DFT results

a-SiO2 (4.1 OH/nm²), reaction O-H* + Ru(EtCp)2 → O-Ru(EtCp)* + EtCpH (Ru(EtCp)2 = bis(ethylcyclopentadienyl)ruthenium) at a full inhibitor layer of 2,2,6,6-tetramethyl-3,5-heptanedione (enol) (bound by Hthd + OH* → C11H19O2* + H2O; 1.4 per nm²), less one molecule per cell,, in-plane cell area 1.45 nm² / HSE06-D3(BJ)//r²SCAN+rVV10 (remark: not checked against measurements; one patch of a glass that a learned potential made; the slab has a lower form) / transition-state energy (relative to the separated reactants): 0.78 eV / activation barrier (from the adsorbed state): 1.87 eV / reaction energy (from the separated reactants to the adsorbed products): -0.07 eV / reaction energy (from the separated reactants to the separated products): 1.82 eV
clean (110) facet of W, reaction HfCp(NMe2)3 → C11H22HfN3* + H* (by C-H scission; HfCp(NMe2)3 = (cyclopentadienyl)tris(dimethylamido)hafnium) at a full inhibitor layer of (dimethylamino)trimethylsilane (bound by SiMe3(NMe2) → SiC5H14N* + ½ H2; 2.0 per nm²), less one molecule per cell,, in-plane cell area 1.48 nm² / optB88-vdW//r²SCAN+rVV10 (remark: not checked against measurements; an unconfirmed saddle) / transition-state energy (relative to the separated reactants): -0.96 eV / activation barrier (from the adsorbed state): 0.93 eV / shift of the transition-state energy by the inhibitor (inhibited less uninhibited surface, each at its best site): 1.56 eV
bare Ru(0001), reaction [C4H10O3P]H* + HfCp(NMe2)3 → [C4H10O3P]Hf(C5H5)(NMe2)2* + HNMe2 (HfCp(NMe2)3 = (cyclopentadienyl)tris(dimethylamido)hafnium) at a full inhibitor layer of butylphosphonic acid (bound by BuPO3H2 → PC4H10O3* + ½ H2; 5.7 per nm²), 1.57 nm² cell / optB88-vdW//r²SCAN+rVV10 (remark: not checked against measurements; from a constrained structure, not a true saddle; its electronic state is in doubt; the reference layer relaxed to a lower form) / transition-state energy (relative to the separated reactants): 5.37 eV / activation barrier (from the adsorbed state): 6.25 eV